Simulation summary

compound; case; theory; remark; result
the aqueous equilibrium [TiO(OH)4]²⁻ + C9H7NO ⇌ [TiO(C9H6NO)(OH)3]²⁻ + H2O; ligand, in any protonation state: 8-hydroxyquinolinate; r2SCAN-D4/SMD//B3LYP-D4 with 12 explicit outer waters; not checked against measurements, and ωB97M-V/SMD's mean absolute error on binding constants is 2.5 log units; log10 of the equilibrium constant at 25 °C 7.9
the aqueous equilibrium [CrO2(OH)2] + C2H5NO2 ⇌ [CrO3(C2H5NO2)] + H2O; ligand, in any protonation state: glycinate; DLPNO-CCSD(T)/CBS//B3LYP-D4 plus ωB97M-V/SMD solvation with no outer waters; "not checked against measurements, and ωB97M-V/SMD's mean absolute error on binding constants is 9.3 log units; a large T1 diagnostic"; log10 of the equilibrium constant at 25 °C 6.8
uptake of one HF by [MoOF(OH)₃(H₂O)]⁻ in water, releasing 2 H₂O and forming [MoOF₂(OH)₂]⁻; -; ωB97M-V/SMD//B3LYP-D4 with 12 explicit outer waters; not checked against measurements, and ωB97M-V/SMD's mean absolute error on binding constants is 2.5 log units; "log10 of the equilibrium constant at 25 °C 3.3; standard Gibbs energy of reaction at 25 °C -18.6 kJ/mol"
[SiO₂(OH)₂]²⁻(aq) + C₇H₆O₃(aq) ⇌ [SiO(C₇H₄O₃)(OH)₂]²⁻(aq) + H₂O; ligand, in any protonation state: salicylate; ωB97M-V/SMD//B3LYP-D4 with 12 explicit outer waters; not checked against measurements, and ωB97M-V/SMD's mean absolute error on binding constants is 2.5 log units; "log10 of the equilibrium constant at 25 °C 5.6; standard Gibbs energy of reaction at 25 °C -32.2 kJ/mol"
reaction [Zr(OH)₄(H₂O)₂] + C₅H₉NO₄ ⇌ [Zr(C₅H₈NO₄)(OH)₃(H₂O)] + 2 H₂O in aqueous solution; ligand, in any protonation state: L-glutamate; ωB97M-V/C-PCM//B3LYP-D4 with no outer waters; not checked against measurements, and ωB97M-V/SMD's mean absolute error on binding constants is 9.3 log units; log10 of the equilibrium constant at 25 °C 10.9
binding of HSO₄⁻ to [Pt(OH)₄(H₂O)₂] in water with uptake of one H⁺ to form [Pt(SO₄)(OH)₂(H₂O)₃] and H₂O; ligand, in any protonation state: sulfate; ωB97M-V/SMD//B3LYP-D4 with 12 explicit outer waters; not checked against measurements, and ωB97M-V/SMD's mean absolute error on binding constants is 2.5 log units; "log10 of the equilibrium constant at 25 °C 4.3; standard Gibbs energy of reaction at 25 °C -24.8 kJ/mol"
the aqueous equilibrium [Zr(OH)4(H2O)2] + C7H6O2 ⇌ [Zr(C7H5O2)(OH)3(H2O)2] + H2O; ligand, in any protonation state: benzoate; ωB97M-V/SMD//B3LYP-D4 with 12 explicit outer waters; not checked against measurements, and ωB97M-V/SMD's mean absolute error on binding constants is 2.5 log units; "log10 of the equilibrium constant at 25 °C 3.6; standard Gibbs energy of reaction at 25 °C -20.3 kJ/mol"
reaction [TiO(H₂O)₅]²⁺ + C₂H₅NO₂ ⇌ [Ti(C₂H₄NO₂)(OH)(H₂O)₃]²⁺ + 2 H₂O in aqueous solution; ligand, in any protonation state: acetohydroxamate; LC-ωPBE-D3(BJ)/SMD//B3LYP-D4 with no outer waters; not checked against measurements, and ωB97M-V/SMD's mean absolute error on binding constants is 9.3 log units; log10 of the equilibrium constant at 25 °C 3.3
the aqueous equilibrium [CrO2(OH)2] + C2H4O2 ⇌ [CrO3(C2H4O2)] + H2O; ligand, in any protonation state: acetate; PBE0-D3(BJ)/SMD//B3LYP-D4 with 12 explicit outer waters; "not checked against measurements, and ωB97M-V/SMD's mean absolute error on binding constants is 2.5 log units; a species often fell apart among outer waters; a species may have a lower form"; log10 of the equilibrium constant at 25 °C -9.5
the aqueous equilibrium [Hf(OH)4(H2O)2] + H3P2O7⁻ + H⁺ ⇌ [Hf(H2P2O7)(OH)2(H2O)4]; ligand, in any protonation state: pyrophosphate; ωB97M-V/SMD//B3LYP-D4 with no outer waters and a literature proton hydration energy; not checked against measurements, and ωB97M-V/SMD's mean absolute error on binding constants is 9.3 log units; "log10 of the equilibrium constant at 25 °C 15.7; standard Gibbs energy of reaction at 25 °C -89.4 kJ/mol"
reaction [ReO₃(OH)(H₂O)] + C₂H₂O₄ ⇌ [ReO₃(C₂HO₄)(H₂O)₂] in aqueous solution; ligand, in any protonation state: oxalate; ωB97M-V/SMD//B3LYP-D4 with 12 explicit outer waters; "not checked against measurements, and ωB97M-V/SMD's mean absolute error on binding constants is 2.5 log units; a species may have a lower form"; "log10 of the equilibrium constant at 25 °C -1.0; standard Gibbs energy of reaction at 25 °C 5.6 kJ/mol"
the aqueous equilibrium [Ge(C2H4NO2)(OH)5]²⁻ + C2H5NO2 ⇌ [Ge(C2H4NO2)2(OH)4]²⁻ + H2O; ligand, in any protonation state: glycinate; r2SCAN-D4/SMD//B3LYP-D4 with no outer waters; not checked against measurements, and ωB97M-V/SMD's mean absolute error on binding constants is 9.3 log units; log10 of the equilibrium constant at 25 °C 1.1
uptake of one C₂H₄O₃ by [TaO(OH)₄(H₂O)]⁻ in water, releasing 2 H₂O and forming [Ta(C₂H₂O₃)(OH)₄]⁻; ligand, in any protonation state: glycolate; PBE0-D3(BJ)/SMD//B3LYP-D4 with 12 explicit outer waters; not checked against measurements, and ωB97M-V/SMD's mean absolute error on binding constants is 2.5 log units; log10 of the equilibrium constant at 25 °C 11.1
aqueous 1:1 reaction between [Hf(C₃H₂O₄)(OH)₄]²⁻ and neutral C₃H₄O₄ yielding [Hf(C₃H₂O₄)₂(OH)₂]²⁻ with loss of 2 H₂O; ligand, in any protonation state: malonate; PBE0-D3(BJ)/SMD//B3LYP-D4 with no outer waters; not checked against measurements, and ωB97M-V/SMD's mean absolute error on binding constants is 9.3 log units; log10 of the equilibrium constant at 25 °C 15.9
reaction [Zr(OH)₄(H₂O)₂] + C₄H₆O₅ ⇌ [Zr(C₄H₄O₅)(OH)₂(H₂O)₂] + 2 H₂O in aqueous solution; ligand, in any protonation state: L-malate; r2SCAN-D4/SMD//B3LYP-D4 with no outer waters; not checked against measurements, and ωB97M-V/SMD's mean absolute error on binding constants is 9.3 log units; log10 of the equilibrium constant at 25 °C 9.6
the aqueous equilibrium [Hf(C6H4O2)(OH)2(H2O)2] + C6H6O2 ⇌ [Hf(C6H4O2)2(H2O)3] + H2O; ligand, in any protonation state: catecholate; LC-ωPBE-D3(BJ)/SMD//B3LYP-D4 with no outer waters; not checked against measurements, and ωB97M-V/SMD's mean absolute error on binding constants is 9.3 log units; log10 of the equilibrium constant at 25 °C 2.1